First-principles data

Calculations on Ba6Br2ClP3 (P-3m1, no. 164) with r2SCAN+rVV10 yield a computed bandgap energy of 1.37 eV.